crystal & space group & method & result & measured \\
\hline
Ca5Mg2Rh9B2 & P-6m2 & r2SCAN & ρ 6.57 g cm⁻³; formation energy with respect to competing phases 8 meV/atom; cohesive energy (E$_{coh}$) 4.69 eV per atom; electronic DOS g(E$_{F}$) 0.51 per eV per atom & - \\
MnFeF$_{6}$ & #2 & r2SCAN & ρ 3.79 g cm⁻³; formation energy with respect to competing phases 23 meV/atom; cohesive energy (E$_{coh}$) 4.35 eV per atom & - \\
CuGeO$_{3}$ & #14 & r2SCAN & ρ 5.99 g cm⁻³; formation energy with respect to competing phases 80 meV/atom; cohesive energy (E$_{coh}$) 4.58 eV per atom & CuGeO3 (Pmma): density 5.11 g/cm³ \\
Rb$_{6}$AuO$_{2}$I & #225 & r2SCAN & ρ 4.23 g cm⁻³; formation energy with respect to competing phases 10 meV/atom; cohesive energy (E$_{coh}$) 2.54 eV per atom & - \\
Lu$_{5}$IrSb$_{3}$ & #193 & r2SCAN & ρ 10.96 g cm⁻³; formation energy with respect to competing phases 162 meV/atom; cohesive energy (E$_{coh}$) 4.98 eV per atom; electronic DOS g(E$_{F}$) 0.55 per eV per atom & - \\
Cs$_{2}$FeBO$_{4}$ & #216 & r²SCAN+U & ρ 5.47 g cm⁻³; formation energy with respect to competing phases 146 meV/atom & - \\
SrCaPb & F-43m & r2SCAN & ρ 4.64 g cm⁻³; formation energy with respect to competing phases 74 meV/atom; cohesive energy (E$_{coh}$) 2.92 eV per atom & - \\
ZrNi2Se & P63/mmc & PBE & ρ 7.99 g cm⁻³; cohesive energy (E$_{coh}$) 5.09 eV per atom; electronic DOS g(E$_{F}$) 0.10 per eV per atom & - \\
LuPt2 & Fd-3m & r2SCAN & ρ 17.28 g cm⁻³; formation energy with respect to competing phases 71 meV/atom; cohesive energy (E$_{coh}$) 6.37 eV per atom; electronic DOS g(E$_{F}$) 0.64 per eV per atom & - \\
Hf$_{7}$O$_{8}$N$_{4}$ & #2 & r²SCAN+rVV10 & ρ 10.54 g cm⁻³; formation energy with respect to competing phases 41 meV/atom; cohesive energy (E$_{coh}$) 7.79 eV per atom & - \\
LiCu$_{3}$HfSe$_{4}$ & #215 & r2SCAN & ρ 5.90 g cm⁻³; formation energy with respect to competing phases 23 meV/atom; cohesive energy (E$_{coh}$) 4.13 eV per atom & - \\
GeI$_{2}$ & #92 & r2SCAN & ρ 4.59 g cm⁻³; formation energy with respect to competing phases 62 meV/atom; cohesive energy (E$_{coh}$) 2.38 eV per atom & GeI2 (P-3m1): cohesive energy 2.31 eV per atom (heats of formation) \\
LuMn2SiC & Cmcm & r2SCAN & ρ 8.02 g cm⁻³; formation energy with respect to competing phases -28 meV/atom; cohesive energy (E$_{coh}$) 5.11 eV per atom; electronic DOS g(E$_{F}$) 0.40 per eV per atom & - \\
NaRh$_{6}$AlSi$_{3}$ & #187 & r2SCAN & ρ 7.89 g cm⁻³; formation energy with respect to competing phases 95 meV/atom; cohesive energy (E$_{coh}$) 5.38 eV per atom; electronic DOS g(E$_{F}$) 0.61 per eV per atom & - \\
O3-NaTiS$_{2}$ & #166 & r2SCAN & ρ 3.05 g cm⁻³; formation energy with respect to competing phases -57 meV/atom; cohesive energy (E$_{coh}$) 4.52 eV per atom; electronic DOS g(E$_{F}$) 0.26 per eV per atom & - \\
ZrNiGe & #62 & r2SCAN & ρ 7.93 g cm⁻³; cohesive energy (E$_{coh}$) 5.56 eV per atom; electronic DOS g(E$_{F}$) 0.174 per eV per atom & - \\
CaNiSbH & #62 & r2SCAN & ρ 5.76 g cm⁻³; cohesive energy (E$_{coh}$) 3.51 eV per atom; electronic DOS g(E$_{F}$) 0.33 per eV per atom & - \\
P & #166 & r²SCAN+rVV10 & ρ 3.23 g cm⁻³; formation energy with respect to competing phases 140 meV/atom; electronic DOS g(E$_{F}$) 0.36 per eV per atom & P (white (cubic), I-43m): density 1.82 g/cm³ \\
PtSnBr$_{4}$Cl$_{2}$ & #1 & rev-vdW-DF2 & ρ 5.00 g cm⁻³; formation energy with respect to competing phases 37 meV/atom & - \\
Ti$_{2}$NiSi$_{2}$ & #127 & r2SCAN & ρ 5.09 g cm⁻³; formation energy with respect to competing phases 75 meV/atom; cohesive energy (E$_{coh}$) 5.43 eV per atom; electronic DOS g(E$_{F}$) 0.51 per eV per atom & - \\
MnAl$_{2}$Te$_{4}$ & #121 & r²SCANh & ρ 4.58 g cm⁻³ & - \\
BaAgF$_{4}$ & #140 & r2SCAN & ρ 5.03 g cm⁻³; formation energy with respect to competing phases -9 meV/atom; cohesive energy (E$_{coh}$) 4.17 eV per atom & - \\
KPt2Zn2 & I4/mmm & r2SCAN & ρ 9.40 g cm⁻³; formation energy with respect to competing phases 160 meV/atom; cohesive energy (E$_{coh}$) 3.38 eV per atom; electronic DOS g(E$_{F}$) 0.27 per eV per atom & - \\
LaCo$_{3}$Si$_{2}$ & #74 & r2SCAN & ρ 7.30 g cm⁻³; formation energy with respect to competing phases 37 meV/atom; cohesive energy (E$_{coh}$) 5.08 eV per atom; electronic DOS g(E$_{F}$) 0.24 per eV per atom & - \\
LaNi$_{3}$RuB$_{4}$ & #2 & PBE & ρ 7.31 g cm⁻³; formation energy with respect to competing phases 54 meV/atom; cohesive energy (E$_{coh}$) 6.00 eV per atom; electronic DOS g(E$_{F}$) 0.49 per eV per atom & - \\
MgFe$_{2}$Cr$_{3}$O$_{8}$ & #166 & r2SCAN & ρ 4.84 g cm⁻³; formation energy with respect to competing phases 10 meV/atom; cohesive energy (E$_{coh}$) 5.41 eV per atom; electronic DOS g(E$_{F}$) 0.61 per eV per atom & - \\
Li2CoF5 & C2/c & r2SCAN & ρ 3.42 g cm⁻³; formation energy with respect to competing phases 8 meV/atom; cohesive energy (E$_{coh}$) 4.22 eV per atom & - \\
CaFe2O4 & Cmcm & r²SCAN+U & ρ 4.77 g cm⁻³ & CaFe2O4 (Pnma): density 4.68 g/cm³ \\
Al4V2O11 & P321 & r²SCAN+rVV10 & ρ 3.48 g cm⁻³; formation energy with respect to competing phases 98 meV/atom; cohesive energy (E$_{coh}$) 6.24 eV per atom & - \\
bcc Na & - & r2SCAN & ρ 1.01 g cm⁻³; formation energy with respect to competing phases 0 meV/atom; cohesive energy (E$_{coh}$) 1.08 eV per atom; electronic DOS g(E$_{F}$) 0.45 per eV per atom & density 0.97 g/cm³ (β, bcc, 293 K), cohesive energy 25.98 kcal/mol (atomisation enthalpy at 298 K) \\
PdPb7Bi2 & I-4 & r2SCAN & ρ 10.61 g cm⁻³; formation energy with respect to competing phases 23 meV/atom; cohesive energy (E$_{coh}$) 2.89 eV per atom; electronic DOS g(E$_{F}$) 0.40 per eV per atom & - \\
Nb$_{2}$O$_{3}$ & #167 & PBEsol & ρ 6.82 g cm⁻³; electronic DOS g(E$_{F}$) 0.91 per eV per atom & - \\